Simulation summary

DFT (PBE) predicts that the iron nickel boride FeNiB₂ in Imma (+4.5% (001) biaxial strain, out-of-plane dimension fixed) has a magnetization M of 0.23 Bohr magnetons per atom.

DFT (LDA) predicts that NbVO4 in P-6m2 has a magnetization M of 0.01 Bohr magnetons per atom.

DFT (r2SCAN) gives the rubidium silver chromium fluoride RbAgCrF₆ in Imma a magnetization M of 0.30 Bohr magnetons per atom.

DFT (PBEsol) gives Fe3Co4PtPd4 in Pmm2 a magnetization M of 1.44 Bohr magnetons per atom.

revPBE predicts that ZrCr3N4 in Cmmm has a magnetization M of 1.04 Bohr magnetons per atom.

PBE+D3(BJ) predicts that Ti2Cl3I3 in Pm (+2.25% uniaxial strain along [010], other dimensions held) has a magnetization M of 0.00 Bohr magnetons per atom.

DFT (PBEsol) gives ordered Hf₀.₅Ti₀.₅NbO₄ in Cmm2 (uniaxial strain ∥ [001]: -1.5%) a magnetization M of 0.09 Bohr magnetons per atom.

PBE+U gives the thallium manganese oxide Tl₂Mn₄O₉ in C2/m a magnetization M of 0.81 Bohr magnetons per atom.

DFT (PBE) gives Co5Pd3 in P-6m2 a magnetization M of 1.19 Bohr magnetons per atom.

DFT (PBEsol) predicts that the molybdenum nickel silicide MoNiSi in F-43m has a magnetization M of 0.38 Bohr magnetons per atom.

DFT (LDA) predicts that intermetallic Fe₂CoNi in P4/mmm (under uniaxial strain of -2.25% in the [100] direction, other dimensions fixed) has a magnetization M of 1.58 Bohr magnetons per atom.

DFT (PBEsol) gives the lithium iron sulfide LiFeS₂ in C2/m a magnetization M of 0.00 Bohr magnetons per atom.

DFT (PBE) gives TbCoGa5 in P4/mmm a magnetization M of 0.82 Bohr magnetons per atom.

hybrid DFT (HSE06) gives manganese dichloride in C2/m ((001) biaxial strain, ε = -1.2%) a magnetization M of 0.00 Bohr magnetons per atom.

DFT (PBEsol) gives the molybdenum iron boride MoFeB₂ in Pmc2₁ a magnetization M of 0.36 Bohr magnetons per atom.

DFT (r2SCAN) gives the potassium silver nickel fluoride K₂AgNiF₆ in Fm-3m a magnetization M of 0.10 Bohr magnetons per atom.

DFT (PBEsol) gives the manganese gallium aluminum germanide Mn₂GaAl₂Ge in P4mm ((001) biaxial strain, ε = +1.6%) a magnetization M of 0.65 Bohr magnetons per atom.

DFT (PBEsol) gives PdNiCo₁₀Fe₂Mn₂ in I4/mmm (+2% (001) biaxial strain, out-of-plane dimension fixed) a magnetization M of 1.45 Bohr magnetons per atom.

DFT (r2SCAN) predicts that the sodium lithium iron fluoride NaLiFeF₄ in Imma has a magnetization M of 0.57 Bohr magnetons per atom.

DFT (PBEsol) predicts that Cu2CoSnS4 in Fmm2 has a magnetization M of 0.00 Bohr magnetons per atom.

DFT (LDA) predicts that the hafnium zirconium vanadium selenide Hf₂ZrVSe₈ in P-3m1 ((0001) biaxial strain, ε = +2%) has a magnetization M of 0.09 Bohr magnetons per atom.

PBE+U predicts that the strontium yttrium cobalt oxide SrYCo₄O₇ in C2 has a magnetization M of 0.00 Bohr magnetons per atom.

DFT (PBE) gives the copper iron carbide CuFeC in Fdd2 a magnetization M of 0.00 Bohr magnetons per atom.

SCAN gives the iron cobalt boride Fe₃CoB₄ in Imm2 (uniaxial strain ∥ [100]: +1%) a magnetization M of 0.60 Bohr magnetons per atom.